{"formula": "Ga₂AlP₃ (112̄0)", "sg": "No. 156", "case": "d_slab = 3.9 Å", "xc": "GLLB-SC", "calculated smallest direct gap [eV]": 3.413}
{"formula": "MgCdZn2Te4", "sg": "Cm", "xc": "DFT-PBE", "calculated smallest direct gap [eV]": 1.095}
{"formula": "AlBNP (112̄0)", "sg": "No. 156", "case": "d_slab = 6.3 Å", "xc": "DFT-PBEsol", "calculated smallest direct gap [eV]": 1.836}
{"formula": "GeSi₅", "sg": "No. 44", "xc": "PBE0@PBE", "calculated smallest direct gap [eV]": 2.272}
{"formula": "SnSi2", "sg": "I41/amd", "case": "(101) surface, 8.0 Å film, hydrogen-capped", "xc": "PBE0", "calculated smallest direct gap [eV]": 2.205}
{"formula": "cesium tin(IV) iodide double perovskite (1 1 1)", "case": "d_slab = 20.9 Å", "xc": "PBE0@PBE", "calculated smallest direct gap [eV]": 1.834}
{"formula": "LaCuO₂", "case": "(112̄0)-oriented slab, ~8 Å thick, outermost La replaced by Y", "xc": "DFT-PBE", "calculated smallest direct gap [eV]": 2.302}
{"formula": "MgZnSSe (112̄0)", "sg": "No. 156", "case": "d_slab = 4.1 Å", "xc": "HSE06@PBE", "calculated smallest direct gap [eV]": 4.062}